Calculated properties

crystal	symmetry	method	result
tetragonal TiRh	-	DFT (r2SCAN)	mean spins with what they induce (Ti) 0.33 μB
rhombohedral Ca3Ag4	R-3, No. 148	DFT (r2SCAN)	interband ε2 (3 eV) 2.9; interband ε2 (5 eV) 3.2
monoclinic SrCa(O2)2	C2/m, No. 12	hybrid DFT (HSE06)	calculated band gap 4.40 eV
rhombohedral La7SnCl12	R-3, No. 148	r²SCAN+rVV10	energy of formation -2.34 eV/atom
orthorhombic TlVO3	Pbcm, No. 57	hybrid DFT (HSE06)	calculated band gap 4.03 eV
triclinic AuTa2F12	P-1, No. 2	r²SCAN+rVV10	energy above hull 19 meV/atom; cohesive energy 5.05 eV/atom; density 6.14 g/cm³; formation energy with spin-orbit coupling -2.977 eV/atom
rhombohedral BaSr2Al9	R-3m, No. 166	DFT (r2SCAN)	electrons per atom (filled shells, Ba 5p) 5.9; band centre from the Fermi level (filled shells, Ba 5p) -13.54 eV; electrons per atom (filled shells, Al 3p) 2.4; band centre from the Fermi level (filled shells, Al 3p) -3.03 eV
monoclinic Y2NiF8	C2/m, No. 12	r²SCAN+U	energy of formation -3.85 eV/atom
tetragonal KCmMo2O8	I-4, No. 82	DFT (r2SCAN)	electron density of states mass 2.7 m_e; effective density of conduction states at 300 K 1.1e+20 per cm³; distance to the next conduction band of its spin 0.17 eV; hole mass 17 m_e; hole density of states mass 14 m_e; effective density of valence states at 300 K 1.4e+21 per cm³
tetragonal CoFeRhO4	P4122, No. 91	r²SCAN+U	volume 10.9 Å³/atom
Sc3MgO	Cmmm	DFT (r2SCAN)	bulk modulus 84 GPa
MgMnHfS4	Imma	DFT (r2SCAN)	electron density of states mass 0.71 m_e; effective density of conduction states at 300 K 1.5e+19 per cm³; distance to the next conduction band of its spin 0.00 eV; hole mass 1.2 m_e; hole density of states mass 1.5 m_e; effective density of valence states at 300 K 4.4e+19 per cm³